## BeGaN<sub>3</sub>Si (Cc)
HSE06 hybrid DFT results
V/N: 9 Å3/atom

## C<sub>7</sub>Hf<sub>4</sub>Nb<sub>2</sub>Ta (Cm)
PET-MAD-S 1.6 (machine-learned potential) results
V/N: 12 Å3/atom